Relaxed structures from a DFT study of HfB2 (P6/mmm); AlB2-type structure, in tension along [0001]

They can include metastable forms, forms that only their symmetry keeps from distorting, and reference structures, such as a clean host or a free molecule. Many lattices were held, and may come from another functional.

The crystal (HfB2), relaxed in r2SCAN with its tensile strain held at 1% and its other strains free:
{"group": "P6/mmm", "cell": {"a": 3.13, "c": 3.517}, "sites": [["B", "2d", "1/3", "2/3", 0.5], ["Hf", "1a", 0, 0, 0]]}

The crystal (HfB2), relaxed in r2SCAN with its tensile strain held at 2.5% and its other strains free:
{"group": "P6/mmm", "cell": {"a": 3.122, "c": 3.57}, "sites": [["B", "2d", "1/3", "2/3", 0.5], ["Hf", "1a", 0, 0, 0]]}

The crystal (HfB2), relaxed in r2SCAN with its tensile strain held at 5% and its other strains free:
{"group": "P6/mmm", "cell": {"a": 3.111, "c": 3.657}, "sites": [["B", "2d", "1/3", "2/3", 0.5], ["Hf", "1a", 0, 0, 0]]}

The crystal (HfB2), relaxed in r2SCAN with its tensile strain held at 7.5% and its other strains free:
{"group": "P6/mmm", "cell": {"a": 3.101, "c": 3.744}, "sites": [["B", "2d", "1/3", "2/3", 0.5], ["Hf", "1a", 0, 0, 0]]}

The crystal (HfB2), relaxed in r2SCAN with its tensile strain held at 10% and its other strains free:
{"group": "P6/mmm", "cell": {"a": 3.09, "c": 3.831}, "sites": [["B", "2d", "1/3", "2/3", 0.5], ["Hf", "1a", 0, 0, 0]]}

The crystal (HfB2), relaxed in r2SCAN with its tensile strain held at 12.5% and its other strains free:
{"group": "P6/mmm", "cell": {"a": 3.083, "c": 3.918}, "sites": [["B", "2d", "1/3", "2/3", 0.5], ["Hf", "1a", 0, 0, 0]]}

The crystal (HfB2), relaxed in r2SCAN with its tensile strain held at 15% and its other strains free:
{"group": "P6/mmm", "cell": {"a": 3.074, "c": 4.005}, "sites": [["B", "2d", "1/3", "2/3", 0.5], ["Hf", "1a", 0, 0, 0]]}

The crystal (HfB2), relaxed in r2SCAN with its tensile strain held at 17.5% and its other strains free:
{"group": "P6/mmm", "cell": {"a": 3.067, "c": 4.092}, "sites": [["B", "2d", "1/3", "2/3", 0.5], ["Hf", "1a", 0, 0, 0]]}

The crystal (HfB2), relaxed in r2SCAN with its tensile strain held at 20% and its other strains free:
{"group": "P6/mmm", "cell": {"a": 3.061, "c": 4.179}, "sites": [["B", "2d", "1/3", "2/3", 0.5], ["Hf", "1a", 0, 0, 0]]}

The crystal (HfB2), relaxed in r2SCAN with its tensile strain held at 22.5% and its other strains free:
{"group": "P6/mmm", "cell": {"a": 3.055, "c": 4.266}, "sites": [["B", "2d", "1/3", "2/3", 0.5], ["Hf", "1a", 0, 0, 0]]}

The crystal (HfB2), relaxed in r2SCAN with its tensile strain held at 25% and its other strains free:
{"group": "P6/mmm", "cell": {"a": 3.051, "c": 4.353}, "sites": [["B", "2d", "1/3", "2/3", 0.5], ["Hf", "1a", 0, 0, 0]]}

The crystal (HfB2), relaxed in r2SCAN with its tensile strain held at 27.5% and its other strains free:
{"group": "P6/mmm", "cell": {"a": 3.048, "c": 4.44}, "sites": [["B", "2d", "1/3", "2/3", 0.5], ["Hf", "1a", 0, 0, 0]]}

The crystal (HfB2), relaxed in r2SCAN with its tensile strain held at 30% and its other strains free:
{"group": "P6/mmm", "cell": {"a": 3.043, "c": 4.527}, "sites": [["B", "2d", "1/3", "2/3", 0.5], ["Hf", "1a", 0, 0, 0]]}

The crystal (HfB2), relaxed in r2SCAN with its tensile strain held at 35% and its other strains free:
{"group": "P6/mmm", "cell": {"a": 3.035, "c": 4.701}, "sites": [["B", "2d", "1/3", "2/3", 0.5], ["Hf", "1a", 0, 0, 0]]}

The crystal (HfB2), relaxed in r2SCAN with its tensile strain held at 37.5% and its other strains free:
{"group": "P6/mmm", "cell": {"a": 3.031, "c": 4.788}, "sites": [["B", "2d", "1/3", "2/3", 0.5], ["Hf", "1a", 0, 0, 0]]}

The crystal (HfB2), relaxed in r2SCAN with its tensile strain held at 40% and its other strains free:
{"group": "P6/mmm", "cell": {"a": 3.028, "c": 4.875}, "sites": [["B", "2d", "1/3", "2/3", 0.5], ["Hf", "1a", 0, 0, 0]]}

The crystal (HfB2), relaxed in r2SCAN with its tensile strain held at 32.5% and its other strains free:
{"group": "P6/mmm", "cell": {"a": 3.039, "c": 4.614}, "sites": [["B", "2d", "1/3", "2/3", 0.5], ["Hf", "1a", 0, 0, 0]]}

The crystal (HfB2), relaxed in PBEsol with its tensile strain held at 1% and its other strains free:
{"group": "P6/mmm", "cell": {"a": 3.123, "c": 3.489}, "sites": [["B", "2d", "1/3", "2/3", 0.5], ["Hf", "1a", 0, 0, 0]]}

The crystal (HfB2), relaxed in PBEsol with its tensile strain held at 2.5% and its other strains free:
{"group": "P6/mmm", "cell": {"a": 3.114, "c": 3.541}, "sites": [["B", "2d", "1/3", "2/3", 0.5], ["Hf", "1a", 0, 0, 0]]}

The crystal (HfB2), relaxed in PBEsol with its tensile strain held at 5% and its other strains free:
{"group": "P6/mmm", "cell": {"a": 3.102, "c": 3.627}, "sites": [["B", "2d", "1/3", "2/3", 0.5], ["Hf", "1a", 0, 0, 0]]}

The crystal (HfB2), relaxed in PBEsol with its tensile strain held at 7.5% and its other strains free:
{"group": "P6/mmm", "cell": {"a": 3.091, "c": 3.714}, "sites": [["B", "2d", "1/3", "2/3", 0.5], ["Hf", "1a", 0, 0, 0]]}

The crystal (HfB2), relaxed in PBEsol with its tensile strain held at 10% and its other strains free:
{"group": "P6/mmm", "cell": {"a": 3.08, "c": 3.8}, "sites": [["B", "2d", "1/3", "2/3", 0.5], ["Hf", "1a", 0, 0, 0]]}

The crystal (HfB2), relaxed in PBEsol with its tensile strain held at 12.5% and its other strains free:
{"group": "P6/mmm", "cell": {"a": 3.072, "c": 3.886}, "sites": [["B", "2d", "1/3", "2/3", 0.5], ["Hf", "1a", 0, 0, 0]]}

The crystal (HfB2), relaxed in PBEsol with its tensile strain held at 15% and its other strains free:
{"group": "P6/mmm", "cell": {"a": 3.062, "c": 3.973}, "sites": [["B", "2d", "1/3", "2/3", 0.5], ["Hf", "1a", 0, 0, 0]]}

The crystal (HfB2), relaxed in PBEsol with its tensile strain held at 17.5% and its other strains free:
{"group": "P6/mmm", "cell": {"a": 3.054, "c": 4.059}, "sites": [["B", "2d", "1/3", "2/3", 0.5], ["Hf", "1a", 0, 0, 0]]}

The crystal (HfB2), relaxed in PBEsol with its tensile strain held at 20% and its other strains free:
{"group": "P6/mmm", "cell": {"a": 3.048, "c": 4.145}, "sites": [["B", "2d", "1/3", "2/3", 0.5], ["Hf", "1a", 0, 0, 0]]}

The crystal (HfB2), relaxed in PBEsol with its tensile strain held at 22.5% and its other strains free:
{"group": "P6/mmm", "cell": {"a": 3.042, "c": 4.232}, "sites": [["B", "2d", "1/3", "2/3", 0.5], ["Hf", "1a", 0, 0, 0]]}

The crystal (HfB2), relaxed in PBEsol with its tensile strain held at 25% and its other strains free:
{"group": "P6/mmm", "cell": {"a": 3.038, "c": 4.318}, "sites": [["B", "2d", "1/3", "2/3", 0.5], ["Hf", "1a", 0, 0, 0]]}

The crystal (HfB2), relaxed in PBEsol with its tensile strain held at 27.5% and its other strains free:
{"group": "P6/mmm", "cell": {"a": 3.034, "c": 4.404}, "sites": [["B", "2d", "1/3", "2/3", 0.5], ["Hf", "1a", 0, 0, 0]]}

The crystal (HfB2), relaxed in PBEsol with its tensile strain held at 30% and its other strains free:
{"group": "P6/mmm", "cell": {"a": 3.029, "c": 4.491}, "sites": [["B", "2d", "1/3", "2/3", 0.5], ["Hf", "1a", 0, 0, 0]]}

The crystal (HfB2), relaxed in PBEsol with its tensile strain held at 35% and its other strains free:
{"group": "P6/mmm", "cell": {"a": 3.022, "c": 4.664}, "sites": [["B", "2d", "1/3", "2/3", 0.5], ["Hf", "1a", 0, 0, 0]]}

The crystal (HfB2), relaxed in PBEsol with its tensile strain held at 37.5% and its other strains free:
{"group": "P6/mmm", "cell": {"a": 3.019, "c": 4.75}, "sites": [["B", "2d", "1/3", "2/3", 0.5], ["Hf", "1a", 0, 0, 0]]}

The crystal (HfB2), relaxed in PBEsol with its tensile strain held at 40% and its other strains free:
{"group": "P6/mmm", "cell": {"a": 3.015, "c": 4.836}, "sites": [["B", "2d", "1/3", "2/3", 0.5], ["Hf", "1a", 0, 0, 0]]}

The crystal (HfB2), relaxed in PBEsol with its tensile strain held at 32.5% and its other strains free:
{"group": "P6/mmm", "cell": {"a": 3.026, "c": 4.577}, "sites": [["B", "2d", "1/3", "2/3", 0.5], ["Hf", "1a", 0, 0, 0]]}

The crystal (HfB2), relaxed in RPBE with its tensile strain held at 1% and its other strains free:
{"group": "P6/mmm", "cell": {"a": 3.157, "c": 3.548}, "sites": [["B", "2d", "1/3", "2/3", 0.5], ["Hf", "1a", 0, 0, 0]]}

The crystal (HfB2), relaxed in RPBE with its tensile strain held at 2.5% and its other strains free:
{"group": "P6/mmm", "cell": {"a": 3.149, "c": 3.601}, "sites": [["B", "2d", "1/3", "2/3", 0.5], ["Hf", "1a", 0, 0, 0]]}

The crystal (HfB2), relaxed in RPBE with its tensile strain held at 5% and its other strains free:
{"group": "P6/mmm", "cell": {"a": 3.137, "c": 3.689}, "sites": [["B", "2d", "1/3", "2/3", 0.5], ["Hf", "1a", 0, 0, 0]]}

The crystal (HfB2), relaxed in RPBE with its tensile strain held at 7.5% and its other strains free:
{"group": "P6/mmm", "cell": {"a": 3.127, "c": 3.777}, "sites": [["B", "2d", "1/3", "2/3", 0.5], ["Hf", "1a", 0, 0, 0]]}

The crystal (HfB2), relaxed in RPBE with its tensile strain held at 10% and its other strains free:
{"group": "P6/mmm", "cell": {"a": 3.116, "c": 3.865}, "sites": [["B", "2d", "1/3", "2/3", 0.5], ["Hf", "1a", 0, 0, 0]]}

The crystal (HfB2), relaxed in RPBE with its tensile strain held at 12.5% and its other strains free:
{"group": "P6/mmm", "cell": {"a": 3.109, "c": 3.952}, "sites": [["B", "2d", "1/3", "2/3", 0.5], ["Hf", "1a", 0, 0, 0]]}

The crystal (HfB2), relaxed in RPBE with its tensile strain held at 15% and its other strains free:
{"group": "P6/mmm", "cell": {"a": 3.1, "c": 4.04}, "sites": [["B", "2d", "1/3", "2/3", 0.5], ["Hf", "1a", 0, 0, 0]]}

The crystal (HfB2), relaxed in RPBE with its tensile strain held at 17.5% and its other strains free:
{"group": "P6/mmm", "cell": {"a": 3.092, "c": 4.128}, "sites": [["B", "2d", "1/3", "2/3", 0.5], ["Hf", "1a", 0, 0, 0]]}

The crystal (HfB2), relaxed in RPBE with its tensile strain held at 20% and its other strains free:
{"group": "P6/mmm", "cell": {"a": 3.087, "c": 4.216}, "sites": [["B", "2d", "1/3", "2/3", 0.5], ["Hf", "1a", 0, 0, 0]]}

The crystal (HfB2), relaxed in RPBE with its tensile strain held at 22.5% and its other strains free:
{"group": "P6/mmm", "cell": {"a": 3.08, "c": 4.304}, "sites": [["B", "2d", "1/3", "2/3", 0.5], ["Hf", "1a", 0, 0, 0]]}

The crystal (HfB2), relaxed in RPBE with its tensile strain held at 25% and its other strains free:
{"group": "P6/mmm", "cell": {"a": 3.077, "c": 4.392}, "sites": [["B", "2d", "1/3", "2/3", 0.5], ["Hf", "1a", 0, 0, 0]]}

The crystal (HfB2), relaxed in RPBE with its tensile strain held at 27.5% and its other strains free:
{"group": "P6/mmm", "cell": {"a": 3.074, "c": 4.479}, "sites": [["B", "2d", "1/3", "2/3", 0.5], ["Hf", "1a", 0, 0, 0]]}

The crystal (HfB2), relaxed in RPBE with its tensile strain held at 30% and its other strains free:
{"group": "P6/mmm", "cell": {"a": 3.069, "c": 4.567}, "sites": [["B", "2d", "1/3", "2/3", 0.5], ["Hf", "1a", 0, 0, 0]]}

The crystal (HfB2), relaxed in RPBE with its tensile strain held at 35% and its other strains free:
{"group": "P6/mmm", "cell": {"a": 3.062, "c": 4.743}, "sites": [["B", "2d", "1/3", "2/3", 0.5], ["Hf", "1a", 0, 0, 0]]}

The crystal (HfB2), relaxed in RPBE with its tensile strain held at 37.5% and its other strains free:
{"group": "P6/mmm", "cell": {"a": 3.058, "c": 4.831}, "sites": [["B", "2d", "1/3", "2/3", 0.5], ["Hf", "1a", 0, 0, 0]]}

The crystal (HfB2), relaxed in RPBE with its tensile strain held at 32.5% and its other strains free:
{"group": "P6/mmm", "cell": {"a": 3.065, "c": 4.655}, "sites": [["B", "2d", "1/3", "2/3", 0.5], ["Hf", "1a", 0, 0, 0]]}
